{"formula": "ramsdellite titanium dioxide", "xc": "HSE06", "theoretical largest E_g near the Fermi energy [eV]": 4.130, "theoretical energy gap between occupied and unoccupied states [eV]": 4.130, "expt.": "TiO2 (phase not stated): band gap 3.0 eV (bulk)"}